Simulation summary

1. CaY2MgO in P4/mmm: r2SCAN colour parameter L* 76, a* coordinate in CIELAB color space -1, yellowness (b*) -4, chroma (C*_ab) 4
2. ScIn2Se4 in R-3m: r2SCAN+rVV10 colour parameter L* 50, a* coordinate in CIELAB color space 2, yellowness (b*) -15, chroma (C*_ab) 15
3. SrCu5Si2 in Immm: r2SCAN colour parameter L* 79, a* coordinate in CIELAB color space 6, yellowness (b*) 18, chroma (C*_ab) 19
4. AuGe2Se2 in C2/m: r2SCAN+rVV10 colour parameter L* 71, a* coordinate in CIELAB color space 2, yellowness (b*) 1, chroma (C*_ab) 2
5. AlZn5Ag2Mg2 in P4/mbm: r2SCAN colour parameter L* 91, a* coordinate in CIELAB color space 1, yellowness (b*) 0.00, chroma (C*_ab) 1
6. Nb3CuN in Cmcm: r2SCAN colour parameter L* 80, a* coordinate in CIELAB color space 0.00, yellowness (b*) 3, chroma (C*_ab) 3
7. TiWB4 in Immm: r2SCAN colour parameter L* 86, a* coordinate in CIELAB color space -1, yellowness (b*) 7, chroma (C*_ab) 7
8. γ-DyH3: r2SCAN colour parameter L* 58, a* coordinate in CIELAB color space 1, yellowness (b*) -5, chroma (C*_ab) 5
9. ordered Ba0.25Ca0.75Al2 in R3m: r2SCAN colour parameter L* 80, a* coordinate in CIELAB color space 4, yellowness (b*) -2, chroma (C*_ab) 4
10. BiAu2Pd9 in P4/mmm: r2SCAN colour parameter L* 83, a* coordinate in CIELAB color space 0.00, yellowness (b*) 4, chroma (C*_ab) 4
11. BaZn2Ga2 in P4/nmm: r2SCAN colour parameter L* 77, a* coordinate in CIELAB color space -1, yellowness (b*) 0.00, chroma (C*_ab) 1
12. Pd3Mg9Ca in C2/m: r2SCAN colour parameter L* 91, a* coordinate in CIELAB color space -2, yellowness (b*) 11, chroma (C*_ab) 12
13. Nb2CuTe4 in P3m1: r2SCAN+rVV10 colour parameter L* 72, a* coordinate in CIELAB color space -2, yellowness (b*) 6, chroma (C*_ab) 6
14. In5Sr3 in Cmcm: r2SCAN colour parameter L* 81, a* coordinate in CIELAB color space -4, yellowness (b*) -1, chroma (C*_ab) 4
15. MoWSc in Imma: r2SCAN colour parameter L* 85, a* coordinate in CIELAB color space -3, yellowness (b*) 3, chroma (C*_ab) 4
16. AuTa2C in R-3m: r2SCAN colour parameter L* 77, a* coordinate in CIELAB color space 1, yellowness (b*) 7, chroma (C*_ab) 7